DFT results

According to r2SCAN+rVV10, BaMnS2 (space group Pnma) has a Bader volume averaged over Ba sites of 26.1 Å^3, a Bader volume averaged over Mn sites of 13.4 Å^3 and a Bader volume averaged over S sites of 30.1 Å^3.
At the r²SCAN level, Rb2SrThO4 (space group P2/m) shows a Bader volume averaged over Rb sites of 25.4 Å^3, a Bader volume averaged over Sr sites of 17.4 Å^3, a Bader volume averaged over Th sites of 18.9 Å^3 and a Bader volume averaged over O sites of 17.3 Å^3.
At the r2SCAN+rVV10 level, C9H14O4S (space group P-1) shows a Bader volume averaged over C sites of 8.8 Å^3, a Bader volume averaged over H sites of 6.2 Å^3, a Bader volume averaged over O sites of 16.5 Å^3 and a Bader volume averaged over S sites of 5.3 Å^3.
At the r2SCAN+rVV10 level, SrLaI4 (space group C2/c) shows a Bader volume averaged over Sr sites of 20.7 Å^3, a Bader volume averaged over La sites of 24.5 Å^3 and a Bader volume averaged over I sites of 46.5 Å^3.
According to r2SCAN+rVV10, Ba3AlO (space group Pm-3m) has a Bader volume averaged over Ba sites of 30.3 Å^3, a Bader volume averaged over Al sites of 54.0 Å^3 and a Bader volume averaged over O sites of 16.2 Å^3.
According to r2SCAN+rVV10, ordered SnTe0.25Se0.75 (space group Pm) has a Bader volume averaged over Sn sites of 24.5 Å^3, a Bader volume averaged over Te sites of 36.4 Å^3 and a Bader volume averaged over Se sites of 30.8 Å^3.
According to r²SCAN, Ca2MgAg2 (space group P4/mbm) has a Bader volume averaged over Ca sites of 15.6 Å^3, a Bader volume averaged over Mg sites of 19.8 Å^3 and a Bader volume averaged over Ag sites of 39.0 Å^3.
According to r²SCAN, La3Au2 (space group I4/mmm) has a Bader volume averaged over La sites of 27.4 Å^3 and a Bader volume averaged over Au sites of 32.5 Å^3.
At the r2SCAN+U level, Na2CaUCl8 (space group P2/m) shows a Bader volume averaged over Na sites of 9.6 Å^3, a Bader volume averaged over Ca sites of 13.7 Å^3, a Bader volume averaged over U sites of 19.1 Å^3 and a Bader volume averaged over Cl sites of 35.8 Å^3.
At the r²SCAN level, Ti3V2As3 (space group P63/mcm) shows a Bader volume averaged over Ti sites of 11.8 Å^3, a Bader volume averaged over V sites of 10.8 Å^3 and a Bader volume averaged over As sites of 20.8 Å^3.
At the r²SCAN level, Ti6MoBi2 (space group P-62m) shows a Bader volume averaged over Ti sites of 13.5 Å^3, a Bader volume averaged over Mo sites of 28.0 Å^3 and a Bader volume averaged over Bi sites of 31.6 Å^3.
According to r2SCAN+rVV10, Rb4CuAuAs2 (space group C2/m) has a Bader volume averaged over Rb sites of 28.7 Å^3, a Bader volume averaged over Cu sites of 23.6 Å^3, a Bader volume averaged over Au sites of 33.3 Å^3 and a Bader volume averaged over As sites of 37.5 Å^3.
According to r²SCAN, PdZnAl3 (space group Cmce) has a Bader volume averaged over Pd sites of 30.0 Å^3, a Bader volume averaged over Zn sites of 16.7 Å^3 and a Bader volume averaged over Al sites of 11.0 Å^3.
At the r2SCAN+rVV10 level, K2CeI4Br2 (space group C2/m) shows a Bader volume averaged over K sites of 24.9 Å^3, a Bader volume averaged over Ce sites of 19.5 Å^3, a Bader volume averaged over I sites of 52.1 Å^3 and a Bader volume averaged over Br sites of 41.9 Å^3.
At the r²SCAN level, SrNiRhAl5 (space group Imm2) shows a Bader volume averaged over Sr sites of 18.9 Å^3, a Bader volume averaged over Ni sites of 30.1 Å^3, a Bader volume averaged over Rh sites of 36.1 Å^3 and a Bader volume averaged over Al sites of 11.9 Å^3.
According to r²SCAN, Ca2Ir2Al3 (space group C2/m) has a Bader volume averaged over Ca sites of 14.3 Å^3, a Bader volume averaged over Ir sites of 38.0 Å^3 and a Bader volume averaged over Al sites of 11.6 Å^3.
At the r²SCAN level, La2Ag3Zn4In (space group P-4m2) shows a Bader volume averaged over La sites of 24.0 Å^3, a Bader volume averaged over Ag sites of 23.5 Å^3, a Bader volume averaged over Zn sites of 18.0 Å^3 and a Bader volume averaged over In sites of 23.9 Å^3.
At the r2SCAN+rVV10 level, Pb3As2Se6 (space group P-3) shows a Bader volume averaged over Pb sites of 25.9 Å^3, a Bader volume averaged over As sites of 22.7 Å^3 and a Bader volume averaged over Se sites of 33.0 Å^3.
At the r²SCAN level, Ti4NbAu3 (space group P4/mmm) shows a Bader volume averaged over Ti sites of 11.2 Å^3, a Bader volume averaged over Nb sites of 20.6 Å^3 and a Bader volume averaged over Au sites of 24.0 Å^3.
According to r2SCAN+rVV10, C10H12Br7Mo3S8 (space group P-1) has a Bader volume averaged over Mo sites of 13.7 Å^3, a Bader volume averaged over C sites of 10.4 Å^3, a Bader volume averaged over H sites of 6.8 Å^3, a Bader volume averaged over S sites of 23.8 Å^3 and a Bader volume averaged over Br sites of 35.4 Å^3.
According to r2SCAN+U, V2OF5 (space group P1) has a Bader volume averaged over V sites of 7.3 Å^3, a Bader volume averaged over O sites of 14.8 Å^3 and a Bader volume averaged over F sites of 14.1 Å^3.
At the r2SCAN+U level, Ni2TeO6 (space group P4_2/mnm) shows a Bader volume averaged over Ni sites of 7.5 Å^3, a Bader volume averaged over Te sites of 8.7 Å^3 and a Bader volume averaged over O sites of 11.2 Å^3.
According to r²SCAN, NaEuAlH6 (space group F-43m) has a Bader volume averaged over Na sites of 9.0 Å^3, a Bader volume averaged over Eu sites of 19.5 Å^3, a Bader volume averaged over Al sites of 4.2 Å^3 and a Bader volume averaged over H sites of 10.7 Å^3.
According to r2SCAN+rVV10, Sn2Se3 (space group P-3m1) has a Bader volume averaged over Sn sites of 19.8 Å^3 and a Bader volume averaged over Se sites of 30.3 Å^3.